According to r2SCAN, the (110) surface of Hf4RuZn3 (P4/mmm) (9.2 Å film) has a work function of 4.4 eV. At the B3LYP level, a neutral selenium vacancy (VSe) (site 2 of 3) in monoclinic CsKSe$_5$ (Cm, no. 8) (cell size N$_{atoms}$ = 28) shows a calculated widest band gap in the vicinity of the Fermi level of 2.014 eV and a calculated occupied-unoccupied gap of 2.014 eV. According to PBEsol+DMFT, DyTi2Ga4 (I4/mmm) has a largest local d moment surviving at long times in the paramagnet of 0.294 μ_B, a maximum short-time (τ = 0) d-shell moment of 1.659 μ_B and a quasiparticle mass enhancement 1/Z of 1.204. At the AM05 level, a palladium substitutional on silver (PdAg) in cubic Ni$_4$AgIn (F$\bar{4}$3m, no. 216) (1 out of 4) (remark: not the ground state; doubtful: it includes the strain energy of another functional's geometry) shows an energy of substitution of -0.6 eV. At the r2SCAN level, a neutral lanthanum antisite on the zirconium site (LaZr) in monoclinic LaZr$_2$CrN$_4$ (P2$_1$/m, no. 11) (pure-element reservoirs, 32-atom supercell) shows an E$_f$ of 1.7 eV. At the r2SCANh level, a neutral tellurium antisite on the selenium site (TeSe) in monoclinic MgZn$_3$SeTe$_3$ (Cm, no. 8) (cell size N$_{atoms}$ = 32) shows a calculated widest band gap in the vicinity of the Fermi level of 2.222 eV and a calculated occupied-unoccupied gap of 2.222 eV. According to HSE06, neutral copper in an interstitial position (Cu$_{\mathrm{i}}$) in monoclinic Pb$_7$S$_5$SeTe (Cm, no. 8) (pure-element reservoirs, 42-atom supercell) (remark: doubtful: it includes the strain energy of another functional's geometry) has an E$_f$ of 1.0 eV. According to BEEF-vdW, a fluorine substitutional on oxygen (FO) (site 5 of 7) in orthorhombic Ba$_2$Ti$_{13}$O$_{22}$ (Cmce, no. 64) (1 out of 44) has an energy of substitution of 0.5 eV. According to PBEsol, As substituting for Si (next to 4 Mo, 2 Si and 4 Ti) in Ti4Mo2Si5 (C2/c) (1 in 20) has an energy of substitution of 0.7 eV. According to r2SCAN+D3(BJ)-ATM, the hexagonal CaCdPH (11$\bar{2}$0) surface (P6$_3$mc, no. 186) (film 8.4 angstroms in thickness) has an ionization energy of 4.5 eV. According to r2SCANh, a neutral bromine antisite on the chlorine site (BrCl) in orthorhombic bromine chloride (Cmcm, no. 63) (cell size N$_{atoms}$ = 32) has a calculated widest band gap in the vicinity of the Fermi level of 2.674 eV and a calculated occupied-unoccupied gap of 2.674 eV. According to HSE06, the tetragonal RuIr$_3$ (110) surface (P4/mmm, no. 123) (film 9.5 angstroms in thickness) (remark: doubtful: it includes the strain energy of another functional's geometry) has a surface formation energy of 3.5 J m-2. According to SG4, a cobalt substitutional on platinum (CoPt) in trigonal Mg$_6$PtIn$_2$ (P31m, no. 157) (1 out of 6) has a DOS near E$_F$ (about ±0.4 eV) of 0.389 states/eV per atom. At the vdW-DF-cx level, the monoclinic Fe$_2$Pt$_2$Ni$_5$ (100) surface (C2/m, no. 12) (film 12.0 angstroms in thickness) (remark: doubtful: it includes the strain energy of another functional's geometry) shows a surface formation energy of 2.3 J m-2. According to HSE06, a niobium substitutional on molybdenum (NbMo) (15-fold site) in orthorhombic Mo$_3$NiB$_3$ (Cmcm, no. 63) (1 out of 18) has an energy of substitution of -0.8 eV. According to HSE06, the (110) surface of Pt3AuZn4 (P4/mmm) (6.0 Å film) has a work function of 4.6 eV. According to r2SCAN, a neutral Y interstitial in Y2CuSe (P21/m) (32-atom cell, from the pure elements) has an E$_f$ of 3.7 eV. At the PBEsol level, La2CoNiN (P4/mmm) shows a DOS near E$_F$ (about ±0.4 eV) of 0.636 states/eV per atom. According to PBEsol, a neutral tin antisite on the thallium site (SnTl) in rhombohedral thallium tin trichloride (R3c, no. 161) (cell size N$_{atoms}$ = 30) has an average outward relaxation of the first-neighbor shell around the defect of -0.292 angstrom and a maximum displacement of a host atom from its unrelaxed position of 1.146 angstrom. At the HISS level, tetragonal Cr$_3$B$_2$ (P4/mbm, no. 127) shows a DOS near E$_F$ (about ±0.2 eV) of 0.428 states/eV per atom. At the r2SCAN+SOC level, the cubic Nb$_3$Cr (110) surface (Fm$\bar{3}$m, no. 225) (film 4.5 angstroms in thickness) shows a work function of 4.4 eV. At the MN12-SX level, monoclinic Zr$_2$Te$_5$S (Pm, no. 6) shows a calculated bandgap of 0.0 eV. At the r2SCAN level, K substituting for Sr (4-fold site) in Sr2CuInO3S (P4/nmm) (1 in 8) shows a unit-cell edge length a of 4.090 angstrom, a lattice parameter c of 15.85 angstrom, an average of the 4 shortest interatomic distances from the doping site of 2.709 angstrom and a relative change in mean atomic volume of 1.657 %. According to mTASK, tetragonal Ga$_2$PSb (I$\bar{4}$2d, no. 122) has a calculated bandgap of 1.7 eV. According to r2SCAN, a neutral magnesium antisite on the aluminum site (MgAl) in trigonal Mg$_3$RhAl$_3$Si$_2$ (P31m, no. 157) (cell size N$_{atoms}$ = 54) has a DOS near E$_F$ (about ±0.4 eV) of 0.317 states/eV per atom. At the r2SCAN level, a neutral Cu vacancy (12-fold site) in Cu2Ge (P4/nmm) (24-atom cell) shows a DOS near E$_F$ (about ±0.4 eV) of 0.329 states/eV per atom. According to HSE06, Sr4SiGeO8 (Pc) has a V/N of 15 Å³/atom. According to HISS+SOC, the monoclinic AgCuO$_2$ (001) surface (P2$_1$/c, no. 14) (film 9.6 angstroms in thickness) (remark: doubtful: it includes the strain energy of another functional's geometry) has a surface formation energy of 1.7 J m-2. According to r2SCAN, the tetragonal Zr$_4$TiZn$_5$ (110) surface (P4/mmm, no. 123) (film 9.2 angstroms in thickness) has a surface formation energy of 1.9 J m-2. According to LDA, monoclinic MnFeSnF$_6$ (C2, no. 5) has a largest atomic spin magnetic moment of 4.565 μ_B. At the PBEsol level, a neutral vanadium vacancy (Vac$_{\mathrm{V}}$) (next to 6 N) in trigonal Nb$_2$VCN$_2$ (P3m1, no. 156) (cell size N$_{atoms}$ = 48) shows a DOS near E$_F$ (about ±0.4 eV) of 0.455 states/eV per atom, a spin polarisation in the vicinity of the Fermi level of 7.03 %, a net spin magnetisation per cell of 1.308 μ_B and a largest atomic spin magnetic moment of 0.367 μ_B. At the r2SCAN level, a selenium substitutional on tellurium (SeTe) (3-fold site) in trigonal Rh$_5$Te$_8$ (P$\bar{3}$m1, no. 164) (1 out of 16) shows a unit-cell edge length a of 7.920 angstrom, a lattice parameter c of 5.603 angstrom, an average of the 3 shortest interatomic distances from the doping site of 2.551 angstrom and a relative change in mean atomic volume of -0.549 %.